Simulation summary

crystal, system, theory, remark, result
amorphous In-Ga oxide (In:Ga = 1:5), "O atom (bonded to 1 In and 2 Ga at 1.81 to 2.15 Å), defect-free, quenched sample 6", LAK on r2SCAN geometries, such values missed their lab check; a learned potential made the glass, quadrupole coupling C_Q of ¹⁷O 4.00 MHz
amorphous Ga2O3, "O atom (neighbours Ga at 1.83 Å (which has 5 O), Ga at 1.89 Å (4 O), Ga at 1.94 Å (5 O); 3.16 Å from the defect) at an O vacancy holding one H (charge +1; as H on metal; the missing O was bonded to 3 Ga; nearest metals Ga at 1.7 Å, Ga at 2.1 Å, Ga at 2.3 Å, Ga at 3.3 Å and Ga at 3.3 Å)", LAK on r2SCAN geometries, such values missed their lab check; a learned potential made the glass, quadrupole coupling C_Q of ¹⁷O 5.31 MHz; field-gradient asymmetry η 0.26
amorphous indium gallium zinc oxide with an atomic ratio of In:Ga:Zn = 2:3:1, "O atom (bonded to 1 In, 1 Ga and 1 Zn; 3.11 Å from the defect) at an O vacancy holding one H (charge +1; as H on metal; the missing O was bonded to 2 In, 1 Ga and 1 Zn; nearest metals Ga at 2.1 Å, In at 2.2 Å, Zn at 2.3 Å, In at 2.9 Å and Ga at 3.5 Å)", HSE06 on r2SCAN geometries, such values missed their lab check; a learned potential made the glass, quadrupole coupling C_Q of ¹⁷O 4.88 MHz
amorphous Ga-Zn oxide (Ga:Zn = 2:1), "O atom (bonded to 2 Ga and 1 Zn at 1.83 to 2.00 Å), defect-free, quenched sample 4", LAK on r2SCAN geometries, such values missed their lab check; a learned potential made the glass, quadrupole coupling C_Q of ¹⁷O 5.16 MHz